First-principles data

compound & case & functional & remark & initial-state O 1s core-level binding energy shift relative to the O average in the defect-free film [eV] & O 1s binding energy shift in the initial-state approximation, relative to the same atom without the defect [eV] \\
\hline
InGaZnO$_4$ in a low-density amorphous state at 5.53 g/cm³ & O atom (bonded to 1 In, 1 Ga and 2 Zn; 3.81 Å from the defect) at interstitial H (charge -1; as a hydroxyl; nearest metals Zn at 2.4 Å, Zn at 2.5 Å, Zn at 2.7 Å, In at 3.2 Å and Ga at 3.3 Å) & r2SCAN meta-GGA & not checked against measurements; a learned potential made the glass; it may ionize in a larger cell; metals trap two of the electrons, and in HSE06 such forms are almost never as stable as charge +1; includes a lasting rearrangement of the glass; without the cell's charged background, about 0.2 eV higher per unit of positive charge; with the core hole its sign may differ & -0.21 & -0.22 \\